Computed values

1. SrAlGe(11-20) surface (P-6m2, hexagonal), 8.7 Å film: PBE work function 3.73 eV
2. HfZr2NbO8 (Cmm2, orthorhombic): PBEsol volume 12.4 Å³/atom